crystal, space group, theory, remark, energy of formation [eV per atom]
BaCoO2, P3121, r²SCAN, doubtful: it includes the strain energy of another functional's geometry, -1.92
CuAu7, Fm-3m, r²SCAN, -, 0.01